DFT results

germanium monovacancy near the interface of GeO$_2$ with the (001) face of germanium, 0.1 Å deep in the a-GeO$_2$ layer measured from interface 2, bonded to 1 Ge and 3 O / hybrid DFT (HSE06) (remark: one site in one model; one charge is only metastable; includes a wider rearrangement of the stack; the carrier is trapped on other atoms nearby; not converged with the cell's size; this method missed its lab check) / energy of the +2/+1 charge transition level above the valence-band maximum of germanium -0.22 eV / (+2/+1) charge transition level below the CBM of Ge 0.89 eV / +2/+1 CTL referenced to the VBM of amorphous GeO$_2$ 2.95 eV / E$_{CBM}$(a-GeO$_2$) − ε(+2/+1) 2.24 eV / energy of the +1/0 charge transition level above the valence-band maximum of germanium -0.86 eV / (+1/0) charge transition level below the CBM of Ge 1.52 eV